DFT results

Q: What does r2SCAN give for diffusion of the pair of substitutional Ru and a vacancy on Al sites along the Σ5 (210)[001] symmetric tilt grain boundary in L12 Al3Sc (remark: not checked against measurements)?
A: The segregation energy from the same defect in bulk Al3Sc (negative if bound) is -1.89 eV.